{"formula": "Be1 Se1", "sg": "P3̄m1, no. 164", "xc": "rev-vdW-DF2", "elastic stiffness c33 [GPa]": 36.92, "elastic stiffness c44 [GPa]": 5.80, "Poisson's ratio (Hill)": 0.260}
{"formula": "Al1 Ga2 Y6", "sg": "P6̄2m, no. 189", "case": "neutral Al-on-Y antisite (11-fold site), 27-atom simulation cell, with respect to the elemental phases", "xc": "r2SCAN+SOC", "remark": "doubtful: it includes the strain energy of another functional's geometry", "defect formation enthalpy ΔHf [eV]": 0.65}
{"formula": "Al3 La1 Pt4", "sg": "R3̄m, no. 166", "case": "Sn atom occupying an Al lattice site (8-fold site), 1 out of 21", "xc": "r2SCAN", "a-axis lattice constant [Å]": 4.283, "lattice parameter c [Å]": 27.02, "doped-site bond distance d_avg, averaged over the 8 nearest neighbours [Å]": 2.660, "relative change in volume per atom [%]": 0.979}
{"formula": "Al2 Ga2 P1 Sb3(010)", "sg": "Cm, no. 8", "case": "6.3 Å thick", "xc": "HSE06", "calculated lowest direct band-gap energy E_dir [eV]": 0.730}
{"formula": "D022 VPd3", "sg": "I4/mmm", "xc": "PBEsol", "DOS within ~0.4 eV of EF [states/eV per atom]": 0.899, "near-EF spin polarization [%]": 13.00, "maximum site-projected spin moment [Bohr magnetons]": 0.302}
{"formula": "Ga2 In1 Ni2(101̄0)", "sg": "P3̄m1, no. 164", "case": "11.0 Å thick", "xc": "WC", "DOS within ~0.2 eV of EF [states/eV per atom]": 0.468}
{"formula": "Ga2 Te5", "sg": "Cmc2₁, no. 36", "xc": "rev-vdW-DF2", "remark": "doubtful", "harmonic mean of the directional hole effective masses [m_e]": 0.303}
{"formula": "Zr2Si", "sg": "I4/mmm", "case": "(100) surface, 5.8 Å film", "xc": "HSE06", "DOS within ~0.2 eV of EF [states/eV per atom]": 0.742}